* NbRh (Pmma), (110) surface, 5.1 Å film: HSE (remark: doubtful: it includes the strain energy of another functional's geometry) surface energy 2.52 J/m2
* In6NPAs4 (Pm), neutral In vacancy defect (site 1 of 6), 24-atom supercell, referenced to the pure elements: HSE (remark: doubtful: it includes the strain energy of another functional's geometry) formation energy 3.80 eV
* TaCuZn2 (Cmmm): r²SCAN elastic Debye temperature 340.6 K
* Y5CuGa4 (110) surface (P4/mmm), t_film = 7.4 Å: r²SCAN work function 3.58 eV
* ZrTaC2 (100) surface (P4/nmm), t_film = 9.6 Å: HSE work function 3.46 eV
* SnGe4SSe4 (Cm): PET-OMat-S (machine-learned potential) volume 24.3 Å³/atom
* AgCd2GaSe4 (Pm), Si substituting for Ga, 1 in 4: r²SCAN lattice constant a 6.927 Å, lattice constant b 4.278 Å, lattice constant c 7.375 Å, mean distance from the doped site to its 4 nearest neighbours 2.361 Å, change in volume per atom 0.303 %
* Ti3CuAg2S8 (R-3m): PBEsol+DMFT largest lasting moment of a d shell in the paramagnet 0.047 μB, largest instantaneous moment of a d shell 1.450 μB, mass enhancement of the quasiparticles 1.037